First-principles data

Hg3Al2S6 in R3, Sn substituting for Al (site 1 of 2), 1 in 6 by TPSS (remark: doubtful: it includes the strain energy of another functional's geometry) => substitution energy 2.25 eV
BiSbTe3 in #160, 2D sheet, 3 layers by SevenNet-0+D3(BJ) (machine-learned potential) => cleavage energy 0.44 J/m2
BaNi2PAs in #107, (100)-oriented surface, 4.0 Å film by DFT-LDA => computed band gap 0.00 eV
ordered BiSbSe1.5Te1.5 in #8 by HSE06 hybrid DFT => computed smallest direct gap 0.422 eV
In2Cu in #225 by PW91 (remark: doubtful) => density of states within about 0.4 eV of the Fermi level 0.342 states/eV per atom
lanthanum(III) oxide in #164, (0001)-oriented surface, 5.9 Å film by r2SCAN meta-GGA => surface energy 0.80 J/m2
monoclinic InGaO3 in #12, (100)-oriented surface, 6.4 Å film by DFT (PBEsol) => surface energy 0.48 J/m2
SnPtSe4, 2D sheet by HSE06@PBE => computed band gap 1.50 eV
In2CTe in #160, (11-20)-oriented surface, 6.0 Å film by DFT (PBE) => mean distance to the nearest neighbour 2.354 Å, distance between the film's outermost nuclei 4.798 Å, shortest distance between two atoms 2.140 Å
Ga2PBi in R3m, (11-20) surface, 4.2 Å film by DFT (PBE) => mean distance to the nearest neighbour 2.435 Å, distance between the film's outermost nuclei 3.172 Å, shortest distance between two atoms 2.327 Å
NiFe in #99, (110)-oriented surface, 7.1 Å film by DFT (PBE) => density of states within about 0.2 eV of the Fermi level 1.048 states/eV per atom, spin polarisation near the Fermi level -66.01 %, largest spin moment on one atom 2.965 μB
PbGeCSi in R3m, (11-20) surface, 3.9 Å film by DFT (PBE) => mean distance to the nearest neighbour 2.053 Å, distance between the film's outermost nuclei 2.972 Å, shortest distance between two atoms 1.792 Å